Simulation summary

We ran optB88-vdW//rev-vdW-DF2 on NiCp adsorbed on Al/Ni-terminated NiAl(110) precovered with 3.2 I per nm² (lateral cell area: 0.94 nm²) (remark: the same calculation in rev-vdW-DF2 missed its lab check on clean surfaces) and found that its ΔE<sub>f</sub> (vs. Ni(s), CH<sub>4</sub>(g), H<sub>2</sub>(g)) is 4.73 eV and its adsorption energy difference from the bare surface (positive if weaker) is -0.20 eV. When an O atom (bonded to 2 Ga and 1 Zn; to 2 Ga and 2 Zn without the defect; 3.30 Å from the defect) at an O vacancy (charge 0; the missing O was bonded to 1 Ga and 2 Zn; nearest metals Ga at 1.5 Å, Zn at 1.6 Å, Zn at 2.0 Å, Ga at 3.1 Å and Zn at 3.6 Å) in a-GaZnO (Ga:Zn = 1:2) is calculated with HSE06 on r²SCAN geometries (remark: such values missed their lab check; a learned potential made the glass), the ¹⁷O quadrupolar coupling constant C_Q is 4.51 MHz. When a polar o-phase (Pca21) HfO<sub>2</sub> (111) film with 5 layers of metal ions and vacuum on both sides (P along [001], double-sided H<sub>2</sub>O adsorption (3 per face) with 1 H⁺ removed at P+ and re-adsorbed at P−, all per 45 Å² cell) is calculated with r²SCAN+rVV10 (remark: not checked against measurements; sensitive to the arrangement of H; the k-mesh can miss a band edge), the E<sub>vac</sub> − E<sub>CBM</sub>(bulk) at the positive polar face is 2.07 eV and the E<sub>ea</sub> relative to the bulk conduction-band edge (negatively polarised face) is 1.11 eV. We ran ωB97X-D3(BJ) on the gas-phase reaction MoOCl4 + B(OH)(OSiH3)2 → Mo(OB(OSiH3)2)(OH)Cl4 (second reactant: a molecular model of boron's hydroxyl; surface modeled: silica) and found that its Hirshfeld (stockholder) charge of molybdenum in the product is 0.86 e. When the Al(N(CH<sub>3</sub>)<sub>2</sub>)2Cl surface species on the (Al,Sc)-terminated Al<sub>3</sub>Sc(111) facet is calculated with detailed balance with unit sticking on r²SCAN+rVV10//rev-vdW-DF2 (remark: the same calculation in rev-vdW-DF2 missed its lab check on binding energies), the log10(k<sub>des</sub>/s⁻¹) at 200 °C is -3.7, the log10(k<sub>des</sub>/s⁻¹) at 300 °C is 0.3 and the log10(k<sub>des</sub>/s⁻¹) at 400 °C is 3.1. We ran r²SCAN+rVV10 on rev-vdW-DF2 geometries on an ordered monolayer of the phosphonic acid C6H7O3P (R-PO(OH)2 → RPO3* + H2, R = phenyl) on bare Ru(0001) (3.97 molecules per nm², 2 per cell) (remark: not checked against measurements) and found that its energy change per molecule on reaction of the gas with the uncoated surface (negative if energy is released) is -2.56 eV and its work function Φ of the uncoated substrate is 5.17 eV. We ran LAK on r²SCAN geometries on substitutional Ge_(1−x)Bi_x (Fd-3m, x = 3.12%, [Bi] = 1.4×10²¹ cm⁻³) (non-SOC calculation, ordered array of neutral impurities, host at its undoped r2SCAN lattice constants, conduction band edge defined at L) (remark: the same calculation in HSE06 missed its lab check; the sampled k-points may miss some valleys) and found that its absorption-edge blueshift for the pristine host with as many added electrons and a uniform compensating background is 0.470 eV, its optical effective mass of the undoped host with the same number of electrons added in a jellium background is 0.214 m_0 and its unscreened ω<sub>p</sub> of the jellium-compensated pristine host at equal electron concentration is 2.97 eV. When Mn solute atom at the [001] symmetric tilt Σ5 (210) grain boundary in face-centred cubic Ir (lowest-energy site, one solute atom per 0.83 nm²) is calculated with r2SCAN, the nearest Ir neighbor distance of the Mn solute is 2.82 Å, the q<sub>Bader</sub> of the Mn solute is 1.04 e, the Hirshfeld-projected local moment on the Mn impurity atom is 3.94 μ_B and the Voronoi atomic volume of segregated Mn is 17.1 Å^3. We ran DD-r²SCAN on a Vac<sub>In</sub>-O<sub>P</sub> pair in InP (indium phosphide) (minimum-energy configuration at every charge state) and found that its relaxation volume in charge state -2 with the Fermi level at the valence band maximum is -32.8 Å^3, its relaxation volume of the defect with charge -2, electron chemical potential at the CBM is -60.8 Å^3, its slope of defect formation energy vs. (001) biaxial tensile strain, charge state -2, Fermi level at VBM is 132 meV/%, its rate of change of the formation energy with uniaxial-stress tensile strain along [110], q = -2, Fermi energy at the valence band edge, lowest value over orientations is 43 meV/% and its max. dE_f/dε over orientations (uniaxial stress ∥ [110], tensile ε > 0, q = -2, E<sub>F</sub> = E<sub>VBM</sub>) is 88 meV/%. We ran r²SCAN ΔSCF on r²SCAN+rVV10 geometries on a Ti atom (bonded to 4 O, and to 3 O of the surface) of intact adsorbed Ti(OiPr)4 on bare α-Al2O3(0001) (coverage 0.73 per nm²) (remark: not checked against measurements; less sure, as electrons probably drifted into a level that the hole pulls down; less sure for a transition metal in a compound) and found that its core-level Ti 2p3/2 binding-energy shift (relative to Ti bonded to 4 O in gaseous Ti(OiPr)4) is 1.12 eV and its final-state (screening) part of the Ti 2p3/2 shift (relative to Ti bonded to 4 O in gaseous Ti(OiPr)4) is -1.68 eV. We ran LAK on r²SCAN geometries on an O atom (bonded to 4 In; 3.48 Å from the defect) at an O vacancy (charge +2; the missing O was bonded to 3 In and 1 Zn; nearest metals In at 2.1 Å, Zn at 2.5 Å, In at 2.6 Å, In at 2.6 Å and In at 3.5 Å) in amorphous In-Zn oxide (In:Zn = 1:1) (remark: such values missed their lab check; a learned potential made the glass; includes a lasting rearrangement of the glass) and found that its ¹⁷O quadrupolar coupling constant C_Q is 1.80 MHz. We ran r²SCAN+rVV10 on the reaction O-Hf(NEtMe)3* + H2O → O-Hf(NEtMe)2(OH)* + HNEtMe (co-reactant's ligand exchange; following O-H* + Hf(NEtMe)4 → O-Hf(NEtMe)3* + HNEtMe; the grafted Hf is bonded to one O and one OH of the surface) on α-cristobalite SiO<sub>2</sub>(101) with 4.9 Q3 silanols (single Si-OH) per nm² (lateral cell area of 1.63 nm²) and found that its zero-point vibrational energy (ZPVE) correction to the adsorption energy of the reactant before it reacts is 0.12 eV and its zero-point energy correction to the reaction energy from the separated reactants to the separated products is 0.11 eV. When the band of the umbrella of CH3 bonded to Si (3 modes per cell) at the reacting site after the step O-H* + SiMe3(NMe2) → O-SiMe3* + HNMe2 on dimerized Si(100)-(2×1) slab with one Si–OH and one Si–H bond per dimer (all Si–OH on the same side of the row) (A<sub>cell</sub> = 1.2 nm²) is calculated with r²SCAN+rVV10 (remark: not checked against measurements; this method's intensities are noisy on Si and Ge, and weak ones by twofold or more; the product may have lower forms), the infrared band strength per cell for out-of-plane polarisation is 17 km/mol. We ran rev-vdW-DF2 on Br adatom on Si-terminated Mo<sub>3</sub>Si(110) (remark: this method missed its lab check on binding energies) and found that its harmonic ΔG<sub>ads</sub> at 200 °C, 10 Pa is -1.97 eV, its harmonic ΔG<sub>ads</sub> at 300 °C, 10 Pa is -1.76 eV and its harmonic ΔG<sub>ads</sub> at 400 °C, 10 Pa is -1.56 eV. When fcc Cu(111) with one substitutional Sn atom per cell in its top layer (89 Å² surface cell) is calculated with r2SCAN (remark: not checked against measurements), the fraction of reflected electrons with conserved in-plane wavevector is 0.54 and the interband reflection fraction for electrons is 0.00. When an hcp Ru(0001) – CsCl-type RuAl(110) heterointerface (bottom-up, matched 15:8 in-plane cells, ≤ 2% lattice strain, aligned close-packed directions) is calculated with r2SCAN (remark: an idealized interface), the lower ruthenium net Bader charge per unit area is -3.0 e/nm² and the net Bader charge per area of the upper RuAl is 3.0 e/nm². When an extra Ru atom in amorphous MgSiO3 (charge +2, Fermi level at mid-gap, mean over cells' lowest sites) is calculated with r2SCAN (remark: not checked against measurements; a learned potential made the glass; the glass settled further in some cells), the incorporation energy with respect to bulk Ru is 4.14 eV and the E<sub>sol</sub> vs. isolated Ru atom is -2.13 eV. When the point defect Rh<sub>Ga</sub> in beta-Ga<sub>2</sub>O<sub>3</sub> in C2/m (4i Wyckoff site, 6 O neighbours, mean distance 2.00 Å) is calculated with r2SCAN (remark: the spin is unsure), the number of unpaired spins in charge state +2 is 2, the number of unpaired spins in charge state +1 is 1, the number of unpaired spins in charge state 0 is 0.0, the local magnetic moment on the Rh atom in charge state +2, within its PAW sphere is 1.03 μ_B and the local magnetic moment on the Rh atom in charge state +1, within its PAW sphere is 0.66 μ_B. We ran rev-vdW-DF2 on r²SCAN+rVV10 geometries on lone niobium adatom on suspended monolayer 1H-MoS<sub>2</sub> with a molybdenum monovacancy (remark: the same calculation in r2SCAN+rVV10 missed its lab check) and found that its E<sub>ads</sub> at the most favorable site, referenced to the isolated atom, positive for binding is 14.74 eV and its relative energy of the deepest site (zero: adatom on pristine sheet) is -11.77 eV. When an O atom (bonded to H and C, and to Zn of the surface; donating an H bond to O) of intact adsorbed iPrOH on clean amorphous InGaZnO<sub>4</sub> (adsorbate coverage of 0.86 per nm²) is calculated with r²SCAN on r²SCAN+rVV10 geometries (remark: one small patch, and a learned potential made the glass), the ground-state Bader charge of O is -1.24 e, the final-state partial charge on O from Bader analysis, including the charge of the core hole is -0.76 e and the increase in the adsorbate's Bader electron population with the core hole (an overestimate of the charge transfer) is 0.22. We ran RPBE on rescaled rev-vdW-DF2 geometries on Si-terminated tetragonal WSi<sub>2</sub>(112) with I substituted for one first-layer Si atom (I displaced from the lattice site after relaxation) (remark: the same calculation in rev-vdW-DF2 missed its lab check on pure metals) and found that its formation energy of substitutional I on the Si site relative to HI(g) − 1/2 H<sub>2</sub>(g) and Si(s) is -0.31 eV and its E<sub>seg</sub> (vs. equivalent site 4.4 Å deep, negative when this site is preferred) is -5.14 eV. When the aqueous conversion of [Hf(HO2)(OH)3(H2O)2] (distorted pentagonal bipyramidal, singlet, ligand bound by 1 O and 1 OH, protonated at coordinated O) to [Hf(O2)(OH)2(H2O)3] (pentagonal bipyramidal, singlet, ligand bound by 2 O) (balanced by liquid water; ligand, in any protonation state: peroxide) is calculated with LC-ωPBE-D3(BJ)/SMD//B3LYP-D4 with no outer waters (remark: not checked against measurements), the standard Gibbs energy change (ΔG°, 25 °C) is -3.7 kJ/mol. When the Σ29 (520)[001] symmetric tilt grain boundary in diamond-cubic Ge is calculated with HSE06 (remark: not checked against measurements; may depend on the cell's size), the interfacial energy of the grain boundary is 0.431 J/m². When Sr<sub>2</sub>ZrO<sub>4</sub> in the Ruddlesden-Popper structure (film with +2% biaxial strain in the (001) plane, P42/ncm symmetry, ideal Ruddlesden-Popper frame with a ≤ b, single-domain state at constant strain and 0 K) is calculated with LDA (remark: not checked against measurements), the mean static dielectric constant ε<sub>0</sub> is 23.5, the static dielectric constant perpendicular to the film is 13.4, the total (electronic + ionic) dielectric constant along a is 28.5, the static dielectric constant along b is 28.5 and the total (ionic + electronic) dielectric constant in the c direction is 13.4. When the gas-phase reaction SiI3CH3 → CH3 + SiI3 is calculated with PBE0-D3(BJ) (remark: not checked against measurements), the ΔH<sub>rxn</sub> at 298 K is 340.1 kJ/mol and the entropy change on reaction at a temperature of 298 K and a pressure of 1 bar is 166 J/(mol K). When the gas-phase dissociative ionization e⁻ + HCOOH → HOCH + O⁺ + 2 e⁻ (parent molecule: formic acid) is calculated with PBE0-D3(BJ)//ωB97X-D3(BJ), the thermochemical onset at 0 K is 21.48 eV. When heavily cadmium-doped InP (F-43m, 1.2×10²¹ dopant atoms/cm³ on 6.25% of the indium sites) (ordered neutral dopants, r2SCAN+rVV10 lattice parameters of the pristine host, spin-orbit coupling neglected) is calculated with r2SCAN (remark: not checked against measurements), the ratio of doped to pristine band group velocity at the Fermi level, with supercell folding corrected for is 0.99, the spectral weight of the band crossing E<sub>F</sub> after unfolding is 85 %, the relative Cd weight in the band's Fermi-surface states is 4.8 % and the projection of the pristine host band onto the atom the dopant replaces, at the Fermi surface is 1.7 %. We ran r2SCAN on Pca2₁ Hf<sub>0.5</sub>Zr<sub>0.5</sub>O<sub>2</sub> with 3.12% Ge on the cation sites (fully relaxed Zr<sub>16</sub>Hf<sub>15</sub>GeO<sub>64</sub> supercell, one special quasi-random structure) and found that its ε<sub>r</sub>^S (static, mean) is 24.1, its κ along the long axis a (static, fixed strain) is 20.3, its ε<sub>22</sub>^S (static) is 26.4 and its static relative permittivity ε<sub>r</sub> along the polar c-axis at constant strain is 25.5. We ran ωB97M-V/SMD//B3LYP-D4 on the second transition state in the aqueous cleavage of the Si-Si bond of Si(SiH3)(CH3)(OH)-SiH3 (a cluster model of silicon with carbon) by HF (3 further explicit waters, etchant at 1 mol/L, associative path; at this point: Si-Si breaks and 2 H transfers) and found that its WBI of the Si–Si bond to the leaving group is 0.18, its charge of the central Si in Knizia's intrinsic atomic orbital scheme is 1.39 e and its partial charge on the leaving silicon from intrinsic atomic orbital analysis is -0.26 e. When CH<sub>3</sub>CHCHC(CH<sub>3</sub>)O(a) → CH<sub>3</sub>CCHC(CH<sub>3</sub>)O(a) + H(a) on the Mo(110) facet is calculated with harmonic transition-state theory on rev-vdW-DF2 (remark: this method missed its lab check on barriers), the base-10 logarithm of the forward reaction rate constant in s⁻¹ at 200 °C is 10.7, the base-10 logarithm of the forward reaction rate constant in s⁻¹ at 300 °C is 11.2, the base-10 logarithm of the forward reaction rate constant in s⁻¹ at 400 °C is 11.5, the log10 k<sub>b</sub> (s⁻¹ per site, unit coverages) at 300 °C is 3.5 and the log10 of the reactive sticking coefficient at 300 °C is 0.0. We ran RPBE on r²SCAN geometries on a recoiling Si atom in Si<sub>3</sub>N<sub>4</sub> (β-Si<sub>3</sub>N<sub>4</sub> structure, supercell of 182 atoms at 0 K, struck atom bound to 4 N and launched with 74 eV at approx. 3° to [-1010], 55° from the vector to a bonded atom, N at forward distance 3.2 Å and lateral offset 0.9 Å, one simulation) (remark: not checked against measurements) and found that its stored defect energy after relaxation is 16.24 eV. When an isolated neutral Ru–Hg atom pair (lowest-energy electronic solution found, classical scattering integral over the repulsive part of the pair potential, energy as E<sub>CM</sub>) is calculated with scalar-relativistic r²SCAN (remark: not checked against measurements), the σ<sub>m</sub> at 100 eV is 5.49 Å², the σ<sub>m</sub> at 300 eV is 3.55 Å², the σ<sub>m</sub> at 1000 eV is 2.07 Å² and the σ<sub>m</sub> at 3000 eV is 1.17 Å².